MgCaGe2P4 (space group I-4, tetragonal); PET-OMat-S (machine-learned potential) (remark: doubtful: the cell is unstable against strain in DFT); G_H: 19.37 GPa; Young's modulus (Voigt–Reuss–Hill average): 51.14 GPa; elastic tensor component C11: 114.3 GPa; elastic tensor component C12: 49.22 GPa; elastic tensor component C13: 42.54 GPa; elastic tensor component C33: 36.52 GPa
LaPdPb2Si (space group I4mm, tetragonal); PET-MAD-S 1.6 (machine-learned potential); G_H: 16.46 GPa; Young's modulus (Voigt–Reuss–Hill average): 46.02 GPa; elastic tensor component C11: 94.43 GPa; elastic tensor component C12: 77.35 GPa; elastic tensor component C13: 61.45 GPa; elastic tensor component C33: 89.92 GPa
Mg2Cd2ZnSe5 (space group Imm2, orthorhombic); SevenNet-0 (machine-learned potential); G_H: 16.56 GPa; Young's modulus (Voigt–Reuss–Hill average): 44.48 GPa; ν (Hill average): 0.343; v_L (polycrystal): 3.947 km/s; transverse wave speed c_T in a polycrystalline solid: 1.931 km/s; Debye temperature from elastic constants: 214.1 K
La3AgN3 (space group P4/mmm, tetragonal); PET-OMat-S (machine-learned potential); G_H: 51.17 GPa; Young's modulus (Voigt–Reuss–Hill average): 131.8 GPa; elastic tensor component C11: 166.9 GPa; elastic tensor component C12: 75.00 GPa; elastic tensor component C13: 63.48 GPa; elastic tensor component C33: 192.8 GPa